Simulation summary

Crystal & Symmetry & Case & Theory & Remark & Result \\
\hline
α-Al$_2$O$_3$ & R$\bar{3}$c & substitutional gallium on the aluminum site neighboring a copper interstitial defect, charge 0, spin 1/2, about C3 symmetry & r2SCAN on HSE06 geometries & this charge is never the stable one & net spin on all the Al atoms 0.02 electrons; net spin on all the Cu atoms 0.17 electrons; net spin on all the Ga atoms 0.33 electrons; net spin on all the O atoms 0.49 electrons \\
wurtzite AlN & - & substitutional silicon on the aluminum site neighboring substitutional yttrium on the aluminum site, charge 0, spin 1/2, about C1 symmetry & DD-PBE0 on HSE06 geometries & - & net spin on all the Al atoms 0.23 electrons; net spin on all the N atoms 0.35 electrons; net spin on all the Si atoms 0.24 electrons; net spin on all the Y atoms 0.19 electrons \\